DFT results

HSE06 (partly with r2SCAN force constants) + T-matrix predicts that fluorine at the carbon position (F_C) in 3C-silicon carbide (q = +2, 1 unpaired spin) (remark: not checked against measurements; the defect's scattering is probably a little low; a charged defect's resonance can depend on the cell's size; leaves out scattering by the defect's spin or reorientation; from a small supercell, whose images affect the defect strongly; rough, as an atom is too loosely held to be harmonic) has a first (lowest) phonon-scattering resonance frequency, from phase shifts, whether sharp or broad of 3.0 THz.